Crystal	Symmetry	Case	Method	Remark	Result
hexagonal AlN	P63mc, hexagonal	decohesion at a (10-10) layer of silicon atoms substituting for aluminum, hexagonal wurtzite, silicon sheet concentration 1.62 atoms per nm² or 1 for every 4 primitive 2D cells, uncharged cell, split between atomic planes spaced 1.79 Å, each surface exposing both Al and N	r²SCAN	-	largest magnetic moment on any atom after rigid separation by 0.45 Å 0.11 Bohr magnetons; largest magnetic moment on any atom after rigid separation by 0.65 Å 0.21 Bohr magnetons; largest magnetic moment on any atom after rigid separation by 0.9 Å 0.26 Bohr magnetons; largest magnetic moment on any atom after rigid separation by 1.4 Å 0.28 Bohr magnetons; largest magnetic moment on any atom after rigid separation by 2.2 Å 0.25 Bohr magnetons; max. atomic magnetic moment (rigid cleavage, fully separated) 0.24 Bohr magnetons
hexagonal Al3Ir	P63/mmc, hexagonal	freestanding 1.16-nm-thick (0001)-oriented thin film, 9-layer slab, Al-terminated on both sides, surface layer 1.32 Å above the next Al/Ir layer before relaxation	RPBE on rescaled r2SCAN geometries	-	largest atomic moment, m_max 0.12 Bohr magnetons; min. on-site moment μ_min (negative if antiparallel to μ_max) 0.00 Bohr magnetons; sum of local magnetic moments per 12-atom cell 0.45 Bohr magnetons
tetragonal NbP	I41md, tetragonal	freestanding 1.84-nm-thick (100)-oriented thin film, 11-layer slab	RPBE on rescaled r2SCAN geometries	functionals differ widely on its moments; another spin state competes	largest atomic moment, m_max 0.00 Bohr magnetons
cubic Nb3Al	Pm-3n, cubic	freestanding 0.98-nm-thick (100)-oriented thin film, 7-atomic-layer film, mixed Al–Nb termination at each surface	r²SCAN	magnetic here, unlike the bulk, perhaps spuriously; functionals differ widely on its moments	largest atomic moment, m_max 0.24 Bohr magnetons; min. on-site moment μ_min (negative if antiparallel to μ_max) -0.04 Bohr magnetons; sum of local magnetic moments per 15-atom cell 0.83 Bohr magnetons
orthorhombic TiSi2	Cmcm, orthorhombic	cleavage along the (110) plane, C49 structure, axes a < c < b, cleaved across a 0.70 Å interplanar gap, both faces Ti-terminated	r²SCAN	r2SCAN probably overstates the clean faces' magnetism	largest magnetic moment on any atom after rigid separation by 1.9 Å 0.35 Bohr magnetons; largest magnetic moment on any atom after rigid separation by 2.6 Å 0.53 Bohr magnetons; largest magnetic moment on any atom after rigid separation by 3.6 Å 0.63 Bohr magnetons; max. atomic magnetic moment (rigid cleavage, fully separated) 0.66 Bohr magnetons
tetragonal FePt	P4/mmm, tetragonal	cleavage along the (001) plane, L10, fracture between atomic planes spaced 1.86 Å apart, exposing Fe on one face and Pt on the other	GGA-PBEsol	-	largest magnetic moment on any atom after rigid separation by 1.4 Å 3.01 Bohr magnetons; largest magnetic moment on any atom after rigid separation by 1.9 Å 3.00 Bohr magnetons; largest magnetic moment on any atom after rigid separation by 2.6 Å 2.98 Bohr magnetons; largest magnetic moment on any atom after rigid separation by 3.6 Å 2.97 Bohr magnetons; max. atomic magnetic moment (rigid cleavage, fully separated) 2.96 Bohr magnetons
OsAl	Pm-3m	free-standing 0.57 nm diameter [111] nanowire, 10 atoms per repeat, as Al5Os5	RPBE on rescaled r2SCAN geometries	partly reconstructed from the ideal cut; functionals differ widely on its moments	largest atomic moment, m_max 0.21 Bohr magnetons; min. on-site moment μ_min (negative if antiparallel to μ_max) -0.01 Bohr magnetons; sum of local magnetic moments per 10-atom cell 0.56 Bohr magnetons
hexagonal Ti	P63/mmc, hexagonal	freestanding [0001]-oriented nanowire, 0.44 nm in diameter,, 4 atoms in one repeat length	PBEsol on rescaled r2SCAN geometries	a lower magnetic state may have been missed	largest atomic moment, m_max 0.48 Bohr magnetons; min. on-site moment μ_min (negative if antiparallel to μ_max) 0.07 Bohr magnetons; sum of local magnetic moments per 4-atom cell 1.51 Bohr magnetons
tetragonal Al3Hf	I4/mmm, tetragonal	freestanding 0.23-nm-thick (112)-oriented thin film, D0₂₂ (tI8) structure, 1 atomic layer	r²SCAN	the relaxation wasn't fully converged; magnetic here, unlike the bulk, perhaps spuriously; functionals differ widely on its moments	largest atomic moment, m_max 0.22 Bohr magnetons; min. on-site moment μ_min (negative if antiparallel to μ_max) 0.02 Bohr magnetons; sum of local magnetic moments per 4-atom cell 0.28 Bohr magnetons
hexagonal Ti2AlN	P63/mmc, hexagonal	cleavage along the (0001) plane, MAX phase, cleaved between atomic planes 2.24 Å apart, Ti-terminated on one side and Al-terminated on the other	r²SCAN	r2SCAN probably overstates the clean faces' magnetism	largest magnetic moment on any atom after rigid separation by 2.6 Å 0.36 Bohr magnetons; largest magnetic moment on any atom after rigid separation by 3.6 Å 0.45 Bohr magnetons; max. atomic magnetic moment (rigid cleavage, fully separated) 0.48 Bohr magnetons
tetragonal Al3Ti	I4/mmm, tetragonal	freestanding 0.91-nm-thick (112)-oriented thin film, D022-type, 4 atomic planes	RPBE on rescaled r2SCAN geometries	functionals differ widely on its moments	largest atomic moment, m_max 0.00 Bohr magnetons
trigonal SiO2	P3121, trigonal	cleavage along the (11-20) plane, low-quartz structure, puckered cut whose two faces mesh to a depth of 1.05 Å, O atoms topmost on each	r²SCAN	may depend on the slab's thickness	max. atomic magnetic moment (rigid cleavage, fully separated) 0.49 Bohr magnetons